crystal; case; functional; electric quadrupole interaction constant eQV_zz/h of O-17 [MHz]; atomic spin population (Voronoi partitioning) [electrons]
alpha-quartz silicon(IV) oxide; P–C defect pair (P_Si–C_O), charge +1, spin 1, about C1 symmetry, nucleus: O with 1 P at 1.53 Å and 1 Si at 1.68 Å, 2.65 Å from the atom with the most spin; r2SCAN on HSE06 geometries; -6.86; 0.039